Computed values

* α-quartz SiO2(0001) with 9.7 F per nm², band of the Si-F stretch of F bonded to Si (the higher in wavenumber of 2 such; one mode per cell), 1.4 nm² cell: r²SCAN+rVV10 (remark: such values missed their lab check in r2SCAN+rVV10) harmonic frequency 1002 1/cm
* (2×2)-O/Ru(0001) with 1/4 ML of O at hcp sites, reaction Ru(EtCp)2 → C14H17Ru* + H* (by C-H scission, on the surface's metal atoms; Ru(EtCp)2 = bis(ethylcyclopentadienyl)ruthenium), 1.01 nm² cell: r²SCAN+rVV10 (remark: this method missed its lab check on barriers; crowded by its periodic images) barrier height measured from the adsorbed state 0.41 eV
* *WO$_2$Br$_2$ → *WO$_2$Br + *Br over W(110): harmonic transition-state theory on RPBE//rev-vdW-DF2 lg(k$_{rev}$/s⁻¹) at 300 °C, site-normalised, unit coverages 6.7, log10 of the reaction probability per incident gas molecule at 300 °C 0.0
* m-ZrO$_2$, vacancy–hydrogen defect pair (V$_{Zr}$–H$_{i}$), charge -3, C1 symmetry, local vibrational mode: the highest of 2, mainly a stretch of O-H: RPBE at r²SCAN's lattice (remark: the structure may be metastable in r2SCAN; rough, as the stretch pulls hard on its neighbours) harmonic vibrational frequency 3182 1/cm